crystal & symmetry & theory & result \\
\hline
CsNbNiSe3 & P21/m & r2SCAN+rVV10 & NN Ni–Se separation 2.35 Å; NN Nb–Se separation 2.49 Å; NN Cs–Se separation 3.47 Å \\
trigonal VGeSi & P3$_2$12 & DFT (r2SCAN) & NN Ge–Si separation 2.53 Å; NN V–Si separation 2.54 Å \\